tetragonal Cr2Ta (I4_1/amd, no. 141) | r²SCAN | mean density of states in a window of roughly ±0.4 eV centred on EF: 0.951 states/eV per atom
cubic Y3MgO (Pm-3m, no. 221) | HSE06 | mean density of states in a window of roughly ±0.4 eV centred on EF: 0.450 states/eV per atom | Voigt–Reuss–Hill shear modulus: 53.31 GPa | polycrystalline Young's modulus (Hill): 128.8 GPa | highest Γ-point phonon frequency of the simulation cell: 349.9 cm⁻¹ | Poisson's ratio (Voigt–Reuss–Hill average): 0.209 | polycrystalline longitudinal elastic wave velocity vl: 5.658 km/s
orthorhombic Zn2Pt2AgLa (Cccm, no. 66) | HSE06 | mean density of states in a window of roughly ±0.4 eV centred on EF: 0.369 states/eV per atom
Nb4ZrS9Te (P3m1) | r2SCAN+D3(BJ) | mean density of states in a window of roughly ±0.4 eV centred on EF: 0.499 states/eV per atom